First-principles data

a normal Si-Si bond with added oxygen near the Si(001)/SiO2 interface in model 3 (1.6 Å from interface 1 on the Si side) was studied in r2SCAN (remark: one site in one model; shallow levels aren't counted), where its stable charge across the gap of Si equals 0.00 e.